DFT results

Task: estimate the r2SCAN meta-GGA result for ZrIr2Zn (space group P4/mmm) (-1.5% biaxial strain in the (110) plane).
Answer: density of states within about 0.2 eV of the Fermi energy 0.208 states/eV per atom, Fermi-surface average of vF 5.852 10⁵ m/s, energy difference ΔE with respect to the unstrained lattice 9.198 meV atom⁻¹ and ⟨σ∥⟩ (tension positive) -6.309 GPa

Task: estimate the DFT (PBEsol) result for χ-Co3W (-3% strain applied along the [0001] axis).
Answer: density of states within about 0.2 eV of the Fermi energy 0.843 states/eV per atom, near-EF spin polarization -3.34 %, largest local spin magnetic moment μ_spin 0.190 μ_B, energy difference ΔE with respect to the unstrained lattice 16.39 meV atom⁻¹ and σ_uniaxial (tensile > 0) -15.42 GPa

Q: What does DFT-LDA give for MnPt8 (space group I4/mmm) (+6.75% shear strain between [100] and [001])?
A: The density of states within about 0.2 eV of the Fermi energy is 1.249 states/eV per atom, the near-EF spin polarization is 26.16 % and the largest local spin magnetic moment μ_spin is 3.422 μ_B.

Q: What does HSE12 give for ZrCu2P2 (space group P-3m1, trigonal)?
A: The density of states within about 0.2 eV of the Fermi energy is 0.077 states/eV per atom.

Task: estimate the rMGGAC result for AuRhHf2 (space group P4/mmm, tetragonal).
Answer: density of states within about 0.2 eV of the Fermi energy 0.827 states/eV per atom and Fermi-surface average of vF 4.585 10⁵ m/s

Task: estimate the r2SCAN meta-GGA result for ZrLuGe (space group P4/nmm, tetragonal).
Answer: density of states within about 0.2 eV of the Fermi energy 0.523 states/eV per atom, polarization-averaged intraband plasma energy 3.032 eV, free-carrier plasma energy in the ab plane 3.472 eV, c-axis unscreened plasma energy 1.862 eV, orientation-averaged ρλ product 21.97 10⁻¹⁶ Ω m² and basal-plane ρλ 17.33 10⁻¹⁶ Ω m²

Task: estimate the vdW-DF2 result for NiPdSi2 (space group Pmm2, orthorhombic).
Answer: density of states within about 0.2 eV of the Fermi energy 0.336 states/eV per atom, Fermi-surface average of vF 5.911 10⁵ m/s, polarization-averaged intraband plasma energy 5.136 eV and orientation-averaged ρλ product 13.96 10⁻¹⁶ Ω m²

Task: estimate the r2SCAN meta-GGA result for SnInSb (space group P3m1, trigonal).
Answer: density of states within about 0.2 eV of the Fermi energy 0.370 states/eV per atom and Fermi-surface average of vF 8.772 10⁵ m/s

Q: What does HSE12s give for LaAgZn2 (space group R3m)?
A: The density of states within about 0.2 eV of the Fermi energy is 0.723 states/eV per atom and the Fermi-surface average of vF is 4.222 10⁵ m/s.

Q: What does LDA+SOC give for MnZn5 (space group Cmmm)?
A: The density of states within about 0.2 eV of the Fermi energy is 0.443 states/eV per atom, the largest local spin magnetic moment μ_spin is 2.676 μ_B and the largest single-atom μ_orb (magnitude) is 0.020 μ_B.

Q: What does PBEsol+D3(BJ) give for Sr2CaAg (space group P4mm)?
A: The density of states within about 0.2 eV of the Fermi energy is 0.992 states/eV per atom.

Q: What does r2SCAN meta-GGA give for CuCo3Ta2 (space group R-3m, rhombohedral) (+4.5% [0001]/[1-100] shear strain)?
A: The density of states within about 0.2 eV of the Fermi energy is 0.911 states/eV per atom, the energy difference ΔE with respect to the unstrained lattice is 8.546 meV atom⁻¹ and the shear stress is 4.910 GPa.

Q: What does r2SCAN+SOC give for Zn2MgBa (space group Amm2, orthorhombic)?
A: The density of states within about 0.2 eV of the Fermi energy is 0.612 states/eV per atom and the Fermi-surface average of vF is 5.097 10⁵ m/s.

Q: What does PBEsol+SOC give for Heusler SnCo2Mn (+1.12% [110]/[001] shear strain)?
A: The density of states within about 0.2 eV of the Fermi energy is 0.334 states/eV per atom, the largest local spin magnetic moment μ_spin is 3.166 μ_B and the largest single-atom μ_orb (magnitude) is 0.035 μ_B.
As measured, unstrained SnCo2Mn (L2_1, Fm-3m) has an ordered moment of 3.6 μB (for Mn).

Q: What does HSE06 hybrid DFT give for BiPbAu (space group P3m1, trigonal) (using the AuSnBi cell parameters)?
A: The density of states within about 0.2 eV of the Fermi energy is 0.431 states/eV per atom and the Fermi-surface average of vF is 11.08 10⁵ m/s.

Q: What does r2SCAN meta-GGA give for Pt2ScYMg (space group I-4m2, tetragonal) (+1.5% biaxial strain parallel to (001))?
A: The density of states within about 0.2 eV of the Fermi energy is 0.695 states/eV per atom, the energy difference ΔE with respect to the unstrained lattice is 3.690 meV atom⁻¹ and the ⟨σ∥⟩ (tension positive) is 1.807 GPa.